First-principles data

B3LYP-D4/C-PCM run on intermediate in the aqueous cleavage of the Si-O bond of Si(OH)2-O in the ring Si(OH)2O(SiH2O)2 (a cluster model of strained SiO2) by water (helped by NH3), 3 further explicit waters, etchant at 1 mol/L, associative path; at this point: adduct finished: Si–O distance to the leaving group = 1.679 angstrom
B3LYP-D4/C-PCM run on first intermediate along the pathway for aqueous Si–O cleavage by H3PO4 in SiO2 modeled as the Si(OSiH3)2(OCH3)-OSiH3 cluster, 3 further explicit waters, etchant at 1 mol/L, associative path; at this point: adduct finished: Si–O distance to the leaving group = 1.675 angstrom
B3LYP-D4/C-PCM run on transition state in the aqueous cleavage of the Si-O bond of SiH(GeH3)2-OH (a cluster model of SiGe) by H3PO4, 3 further explicit waters, etchant at 1 mol/L, direct path with no adduct; at this point: Si-O forms, Si-O breaks and H transfer finished: Si–O distance to the leaving group = 1.864 angstrom, imaginary-mode frequency ν_i (magnitude) = 523 cm⁻¹, forming Si–O bond distance = 2.015 angstrom, ∠(forming bond, bond to LG) = 173 degrees
B3LYP-D4/C-PCM run on TS2 of the aqueous Si(OH)2F-OSi(OH)3 + F⁻ reaction (Si–O cleavage, cluster model of SiO2), no further explicit waters, etchant at 1 mol/L, associative path; at this point: Si-O breaks and H transfer finished: Si–O distance to the leaving group = 2.517 angstrom, imaginary-mode frequency ν_i (magnitude) = 145 cm⁻¹
B3LYP-D4/C-PCM run on Int-2 in the acidic hydrolytic breaking of the silicon–oxygen bond of Si(OSiH3)F2–OSiH3 (cluster model for SiO2) with aqueous H3O⁺, 6 further explicit waters, etchant at 1 mol/L, associative path; at this point: adduct finished: Si–O distance to the leaving group = 1.650 angstrom
B3LYP-D4/C-PCM run on third intermediate along the hydrolysis pathway of SiO2 in water, modeled as Si-O bond cleavage in the Si(OH)2F-OSi(OH)3 cluster, 2 further explicit waters, in pure water, associative path; at this point: adduct finished: Si–O distance to the leaving group = 1.916 angstrom
B3LYP-D4/C-PCM run on the first transition state in the aqueous cleavage of the Si-O bond of Si(CH3)F2-OSiH3 (a cluster model of a low-k organosilicate) by acid hydrolysis with H3O⁺, 3 further explicit waters, etchant at 1 mol/L, associative path; at this point: Si-O forms finished: Si–O distance to the leaving group = 1.658 angstrom, imaginary-mode frequency ν_i (magnitude) = 111 cm⁻¹, forming Si–O bond distance = 2.340 angstrom, ∠(forming bond, bond to LG) = 86 degrees
B3LYP-D4/C-PCM run on second intermediate in the aqueous cleavage of the Si-O bond of SiF3-OTi(OH)3 (a cluster model of a silicate of Ti) by HF2⁻, 3 further explicit waters, etchant at 1 mol/L, associative path; at this point: adduct finished: Si–O distance to the leaving group = 1.777 angstrom